Computed values

Ni$_{2}$GaSi (No. 123); r²SCAN; states at the Fermi level 0.24 per eV per atom
Ca$_{3}$EuCl$_{4}$F$_{4}$ (No. 99); HSE; calculated least direct gap 3.29 eV
CuSe6Cl2 (P-1); HSE; calculated least direct gap 1.42 eV
Mg$_{2}$Au$_{2}$Bi (No. 127); r²SCAN; resistivity times mean free path along worst axis 14.8 ×10⁻¹⁶ Ω m²